Computed values

hexagonal La2O3 in P-3m1, Ti on La's site, net spin 1 μB at charge +2 and 0 μB at charge +1 by r²SCAN (remark: one charge would lose its carrier to a band; such values missed their lab check) → effective phonon energy (charge +2, along the +2/+1 configuration coordinate) 17 meV, relaxation energy (charge +1, from the geometry of charge +2) 0.87 eV, Huang Rhys factor (charge +1, from the geometry of charge +2) 29, effective phonon energy (charge +1, along the +2/+1 configuration coordinate) 24 meV, emission width at 0 K (electron capture at charge +2) 0.45 eV
elemental silicon (Si), In–Te complex (InSi–TeSi), charge 0, spin 1/2, about C3v symmetry, nucleus: Si with 4 Si at 2.35 to 2.36 Å, 5.75 Å from the atom with the most spin, mean of 3 alike by DD-PBE0 on HSE06 geometries (remark: the cell is far too small for this state; the isotropic part lacks core polarization) → isotropic ²⁹Si hyperfine coupling a -22.7 MHz, axial ²⁹Si hyperfine coupling b (A∥ = a + 2b) -0.21 MHz
amorphous gallium zinc oxide with an atomic Ga:Zn ratio of 1:2, Zn atom (bonded to 4 O; 3.50 Å from the defect) at an O vacancy (charge +2; the missing O was bonded to 1 Ga and 3 Zn; nearest metals Zn at 2.1 Å, Ga at 2.3 Å, Zn at 2.5 Å, Zn at 2.7 Å and Zn at 2.9 Å) by LAK on r²SCAN geometries (remark: such values missed their lab check; a learned potential made the glass; includes a lasting rearrangement of the glass) → quadrupole coupling C_Q of ⁶⁷Zn 16.9 MHz
amorphous Ga-Zn oxide (Ga:Zn = 1:5), O atom (bonded to 1 Ga and 3 Zn; 2.71 Å from the defect) at an O vacancy holding one H (charge +1; as H on metal; the missing O was bonded to 1 Ga and 2 Zn; nearest metals Zn at 1.7 Å, Zn at 1.9 Å, Ga at 2.4 Å, Zn at 2.8 Å and Zn at 2.8 Å) by r²SCAN (remark: such values missed their lab check; a learned potential made the glass) → quadrupole coupling C_Q of ¹⁷O -2.96 MHz, field-gradient asymmetry η 0.17
amorphous indium gallium oxide with an atomic In:Ga ratio of 1:1, O atom (bonded to 1 In and 2 Ga; 2.84 Å from the defect) at an O vacancy holding one H (charge -1; as H on metal; the missing O was bonded to 1 In and 2 Ga; nearest metals Ga at 2.0 Å, Ga at 2.2 Å, In at 2.3 Å, In at 2.8 Å and In at 3.5 Å) by HSE06 on r²SCAN geometries (remark: such values missed their lab check; a learned potential made the glass; metals trap two of the electrons, and in HSE06 such forms are almost never as stable as charge +1; includes a lasting rearrangement of the glass) → quadrupole coupling C_Q of ¹⁷O 5.16 MHz
copper (Cu) in No. 225, complex of two molybdenum atoms replacing two copper atoms, 108-site supercell, pair separation 3.65 Å, lattice-site separation 3.57 Å, 4 common host neighbors by r²SCAN → change in the relaxation volume on pairing 0.1 Å³, largest displacement of a host atom 0.06 Å, Bader charge of Mo 0.57 e, shortest Mo-Cu distance 2.56 Å, displacement of Mo off the lattice site 0.04 Å
hydroxylated (-111) facet of m-HfO2 bearing 2.3 terminal and 2.3 bridging OH groups plus 2.3 adsorbed H2O per nm², C atom (in C2H7N, which has no bond to the surface; bonded to 3 H and N; one of 2 alike) of reacted Hf(NMe2)4 (split into C6H19HfN3 (with H from the slab, on Hf and O) and C2H7N (with H from the slab, with no bond to the surface)), adsorbed at a surface density of 0.76 × 10¹⁴ per cm² by HSE06 ΔSCF on r²SCAN+rVV10 geometries (remark: not checked against measurements; other products may be lower) → core-level C 1s binding-energy shift (relative to C bonded to 3 H and N in gaseous Hf(NMe2)4, a mean over 8 such atoms) 0.34 eV
reaction 2 Pt(s) + SiH(CH3)3(g) → Pt2Si(s) + 1/2 C(s) + 5/2 CH4(g) by optB88-vdW//rev-vdW-DF2 (remark: not checked against measurements) → electronic reaction energy -2.30 eV, reaction free energy with each gas at 1 bar (200 °C) -3.02 eV, reaction free energy with each gas at 1 bar (300 °C) -3.17 eV, reaction free energy with each gas at 1 bar (400 °C) -3.31 eV
β-Si3N4(0001) with 6.0 NH2 and 6.0 NH per nm², reaction N-WCl4* + NH3 + NH3 → N-WCl3(NH2)* + NH3·HCl (co-reactant's ligand exchange; following N-H* + WCl5 → N-WCl4* + HCl; the grafted W is bonded to one N of the surface; one surface proton has also moved), 1.50 nm² cell by rev-vdW-DF2//r²SCAN+rVV10 (remark: r2SCAN+rVV10 missed its lab check on barriers) → activation barrier (from the adsorbed state) 1.06 eV, transition-state energy (relative to the separated reactants) -0.18 eV, reverse barrier (from an intermediate) 0.56 eV
Ga3AlP4 (gallium aluminum phosphide) in No. 215, substitutional Sr impurity at the Al site (SrAl), chemically ordered alloy by r²SCAN with HSE06 band edges (remark: a charge may not be stable; this method missed its lab check) → transition level above valence band (+1/0) 0.10 eV, transition level below conduction band (+1/0) 2.19 eV
one Cl atom replacing one O atom in amorphous Ga-Zn oxide (Ga:Zn atomic ratio 1:1), site mean by HSE06 (relaxed in HSE06) (remark: a learned potential made the glass; not checked against measurements; a lower hop is often missed; one hop doesn't show how mobile it is) → lowest single-hop barrier (charge +1, Cl moves to another place) 1.59 eV
gas-phase dissociative electron attachment e⁻ + Pt(CO)3(SMe2) → Pt(CO)2(SMe2)⁻ + CO by PBE0-D3(BJ)//ωB97X-D3(BJ) (remark: not checked against measurements) → thermochemical threshold energy at 0 K 0.26 eV
Ga–O bond cleavage in GaCl2(H2O)-OGa(OH)2(H2O) (a cluster model of Ga2O3) by F⁻ in aqueous solution, 3 additional explicit waters, etchant concentration 1 mol/L, via initial coordination of the entering group to the metal by r²SCAN-D4/SMD//B3LYP-D4 (remark: this method missed its lab check; the metal has fewer neighbors than in many solids, so may react far more easily than its film; the metal may hold too few waters; ωB97M-V's barriers on metals are below measured ones; forms with a further bridge, which can be much lower, were left out) → Gibbs energy barrier at 25 °C (largest rise from the reactants or any minimum reached first) 24.5 kJ/mol, log10 of the Eyring rate per bond in s⁻¹ (25 °C, 1 mol/L of etchant) 8.5
OH adsorbed on Ir(111) precovered with 2.5 Me-amd per nm², 1.61 nm² cell, Me-amd: N,N'-dimethylacetamidinate by rev-vdW-DF2 (remark: this method missed its lab check on clean surfaces) → formation energy (against H2O(g) and H2(g)) 0.17 eV
4H-carborundum, Si–O complex (Si_C–O_i), at a hexagonal (h) C lattice site, total spin moment 1 μB in the -1 charge state and 0 μB in the -2 charge state by r²SCAN + one-dimensional multiphonon theory with HSE06 coupling (remark: one charge is never the lowest (negative U); other routes probably dominate; such values missed their lab check badly, and real capture can be far faster) → direct multiphonon capture cross-section at 300 K (hole capture at charge -2) 1.3e-22 cm²
CN adsorbate on Al/Cu-terminated θ-phase CuAl2(101) by optB88-vdW//rev-vdW-DF2 (remark: the same calculation in rev-vdW-DF2 missed its lab check) → formation energy (against CH4(g), NH3(g) and H2(g)) 2.24 eV
an extra Sn atom in hydrogenated amorphous silicon carbonitride (SiCN:H) with 21% H, mean over cells' lowest sites by r²SCAN+rVV10 on r²SCAN geometries (remark: not checked against measurements; the glass is a bond-switching model; the guest binds to a flaw of the glass in some cells) → transition level above valence band (+2/0) 1.05 eV
zinc-blende GaAs in F-43m, Mg on Ga's site next to Te on As's site, charge 0, atom: Mg with 3 As at 2.51 Å and 1 Te at 2.75 Å, part of the defect by PBEsol ΔSCF on r²SCAN geometries (remark: such values missed their lab check, which had only other elements; one k-point can split like atoms by about 0.3 eV; the frozen core may make Mg's shifts 10 to 20% too large) → core-level Mg 2p binding-energy shift (relative to Mg on Ga's site at charge -1) 0.44 eV
H-covered GaP(001)-2×2, reaction Zn(C2H5)2(g) + H* → ZnC2H5* + C2H6(g) (exchange with a surface group; the molecule's C atom bonds to the surface group's H atom, and the rest of the molecule stays on the surface) at a surface P atom, one H on each dimer, 1.18 nm² cell by r²SCAN+rVV10 (remark: not checked against measurements) → adsorption energy before reaction (negative if bound) -0.71 eV, reaction energy (from the separated reactants to the separated products) -1.32 eV, reaction energy (from the separated reactants to the adsorbed products, before desorption) -1.59 eV, desorption energy of the gaseous product 0.27 eV
rutile titanium(IV) oxide, substitutional Ta impurity at the Ti site (TaTi), charge 0, spin 1/2, about C2v symmetry, nucleus: Ti with 6 O at 2.00 to 2.03 Å, with the most spin by PBEsol on HSE06 geometries (remark: hardly checked against measurements for such a metal; the defect's images may have set the spin's place; much of the isotropic part may be the PAW potential's error; the orbital term is left out, and may be large) → isotropic ⁴⁷Ti hyperfine coupling a 11.7 MHz
fluorinated monoclinic HfO2(-111) surface at a F coverage of 18.3 nm⁻², reaction Hf* + 4 F* + pyridine(g) → Hf vacancy + HfF4(py)(g) (py = pyridine) at a top Hf atom (originally bonded to 6 F; already out on the surface, 6.3 Å from its lattice site), restructured surface, 1.31 nm² supercell by RPBE//r²SCAN+rVV10 (remark: not checked against measurements; the surface has many rebuilt forms, and lower ones may exist; the surface is metastable, as it has a lower form) → overall reaction energy per atom removed 0.21 eV
beryllium monoxide (BeO) in No. 186, hexagonal wurtzite, tensile loading parallel to [2-1-10], cell otherwise free to deform by r²SCAN (remark: past the first instability in r2SCAN) → lowest phonon frequency (over a small supercell's wavevectors without the translations, negative if imaginary, at 22.5% tensile strain) -2.16 THz
near-interface Si dangling bond with three C back-bonds at nitrided SiO2 on polar-face 4H-SiC, 0.7 Å into the 4H-SiC from interface 1, the Si face, (0001), of 4H-SiC against nitrided SiO2, total charge 0, reaction: Si-H + NH3 → Si-NH2 + H2 by HISS + transition-state theory with a kT/h prefactor (remark: one path at one site in one model; an end point may not be fully relaxed; not checked against measurements) → log10 of the zero-point-corrected reverse rate per second (at 125 °C) 9.7, log10 of the zero-point-corrected reverse rate per second (at 400 °C) 11.3
a-SiO2 with 2.1 OSiMe3/nm² and 2.1 OH/nm², O atom (in C5H8O2; bonded to H and C; donating an H bond to O) of reacted acetylacetone (enol) (turned into C6H11O2 (with CH3 from the slab, on Si)), adsorbed at a surface density of 0.69 × 10¹⁴ per cm² by PBEsol ΔSCF on r²SCAN+rVV10 geometries (remark: not checked against measurements; one small patch, and a learned potential made the glass; the surface is metastable, as it has a lower form; other products may be lower) → core-level O 1s binding-energy shift (relative to O bonded to H and C in gaseous Hacac) -1.02 eV
gaseous W(CO)4(PMe3), name: tetracarbonyl(trimethylphosphine)tungsten by binary-encounter-Bethe (BEB) theory on Hartree-Fock orbitals with an ωB97M-V threshold (remark: not checked against measurements) → total electron-impact ionization cross section at 50 eV 26.1 Å², total electron-impact ionization cross section at 70 eV 28.0 Å², total electron-impact ionization cross section at 100 eV 27.7 Å², total electron-impact ionization cross section at 200 eV 22.5 Å², total electron-impact ionization cross section at 500 eV 13.5 Å², total electron-impact ionization cross section at 1000 eV 8.26 Å²
α-tin(II) oxide, F–H complex (F_O–H_i), charge +2, C1 symmetry, atom: the defect's H, with 1 O as neighbours by r²SCAN → single-atom (Einstein) wavenumber (stiffest axis, with all other atoms held) 3242 cm-1, single-atom (Einstein) wavenumber (middle axis, with all other atoms held) 986 cm-1, single-atom (Einstein) wavenumber (softest axis, with all other atoms held) 786 cm-1
amorphous gallium zinc oxide with an atomic Ga:Zn ratio of 5:1, Zn atom (bonded to 5 O; 3.17 Å from the defect) at an O vacancy holding one H (charge -1; as H on metal; the missing O was bonded to 3 Ga; nearest metals Ga at 1.6 Å, Ga at 2.1 Å, Ga at 2.2 Å, Zn at 3.2 Å and Ga at 3.6 Å) by r²SCAN (remark: such values missed their lab check; a learned potential made the glass; metals trap two of the electrons) → quadrupole coupling C_Q of ⁶⁷Zn 26.5 MHz, field-gradient asymmetry η 0.81
wolfram (W) in No. 229, ordered substitutional alloy with Ir occupying 1/16 of the W sites, uncharged W15Ir ordered cell, symmetry Pm-3m, pulled along [100] under uniaxial stress by r²SCAN → transverse strain (perpendicular to the load and to [010], at 1% tensile strain) -0.3 %, transverse strain (perpendicular to the load and to [010], at 2.5% tensile strain) -0.7 %, transverse strain (perpendicular to the load and to [010], at 5% tensile strain) -1.4 %, transverse strain (perpendicular to the load and to [010], at 7.5% tensile strain) -2.2 %, transverse strain (perpendicular to the load and to [010], at 10% tensile strain) -3.0 %, transverse strain (perpendicular to the load and to [010], at 12.5% tensile strain) -3.9 %
cubic diamond (carbon), Mg–H complex (Mg_C–H_i), charge +1, spin 1, about C3v symmetry, nucleus: Mg with 1 H at 1.58 Å and 10 C at 1.82 to 2.59 Å, part of the defect, 1.82 Å from the atom with the most spin by HSE06 (remark: the isotropic part lacks core polarization) → isotropic ²⁵Mg hyperfine coupling a 16.7 MHz, axial ²⁵Mg hyperfine coupling b (A∥ = a + 2b) 3.29 MHz
WZ Al0.86Sc0.14N(0001) between Mo-terminated MoN(0001) plates with no voltage across them, MoN of NiAs structure type constrained to the film's in-plane cell, ordered alloy 8 cationic layers thick with minority cations along zigzag chains, one domain, sharp interfaces by spin-polarized r²SCAN+rVV10 on geometries relaxed without spin (remark: the same calculation in HSE06 missed its lab check) → electron barrier (interface that the polarization points away from) 1.49 eV, electron barrier (interface that the polarization points toward) 2.10 eV, hole barrier (interface that the polarization points away from) 2.43 eV, hole barrier (interface that the polarization points toward) 1.82 eV
o-HfO2 (Pca2₁, polar) with 3.12% of O sites vacant and uncompensated, (001) orientation, +2% equibiaxial strain, Hf32O62 simulation cell, homogeneous P reversal via Pbcm, O traversing the metal-ion planes by HSE06 on r²SCAN+rVV10 geometries (remark: not checked against measurements) → switching barrier 182.5 meV per formula unit
amorphous In-Zn oxide (In:Zn = 1:2), O atom (bonded to 1 In and 4 Zn; to 1 In and 3 Zn without the defect; 3.07 Å from the defect) at an O vacancy (charge 0; the missing O was bonded to 2 In and 2 Zn; nearest metals Zn at 1.5 Å, Zn at 1.6 Å, In at 2.3 Å, In at 2.6 Å and Zn at 2.9 Å) by r²SCAN (remark: such values missed their lab check; a learned potential made the glass) → quadrupole coupling C_Q of ¹⁷O -1.06 MHz, field-gradient asymmetry η 0.69